We ran r2SCAN on the (001) surface of Sr16LuRh7Ta8O48 (I4/m) and found that its surface energy is 1.4 J/m². We ran r2SCAN+rVV10 on a (321) slab of Zr3Pd3Sb4 (No. 220) (remark: may be polar) and found that its surface energy is 1.4 J/m².